Calculated properties

HSE06 gives Ba2AuInO4 in P4/mmm an optical constant k at λ = 589 nm of 0.000.